First-principles data

amorphous InGaZnO4 (cooled at 270 K/ps), O atom (bonded to 2 In and 1 Zn at 1.92 to 2.20 Å), defect-free, quenched sample 1
functional: HSE06 on r²SCAN geometries
remark: such values missed their lab check; a learned potential made the glass
quadrupole coupling C_Q of ¹⁷O: 4.04 MHz

amorphous multicomponent oxide with In, Ga and Zn cations in a mole ratio of 2:2:1, O atom (bonded to 1 In and 2 Ga at 1.81 to 2.09 Å), defect-free, quenched sample 2
functional: LAK on r²SCAN geometries
remark: such values missed their lab check; a learned potential made the glass
quadrupole coupling C_Q of ¹⁷O: 4.73 MHz

non-crystalline In-Ga oxide of metal composition In:Ga = 1:1, O atom (bonded to 2 In and 1 Ga at 1.84 to 2.14 Å) (the lower in coupling of 2 such), defect-free, quenched sample 2
functional: LAK on r²SCAN geometries
remark: such values missed their lab check; a learned potential made the glass; the sign means little, as η is near 1
quadrupole coupling C_Q of ¹⁷O: -4.37 MHz

amorphous multicomponent oxide with In, Ga and Zn cations in a mole ratio of 3:1:1, O atom (bonded to 1 In, 1 Ga and 2 Zn; 3.69 Å from the defect) at an O vacancy (charge +2; the missing O was bonded to 2 In and 2 Zn; nearest metals In at 2.0 Å, Zn at 2.3 Å, Zn at 2.3 Å, In at 3.0 Å and Zn at 3.4 Å)
functional: LAK on r²SCAN geometries
remark: such values missed their lab check; a learned potential made the glass; includes a lasting rearrangement of the glass
quadrupole coupling C_Q of ¹⁷O: -2.70 MHz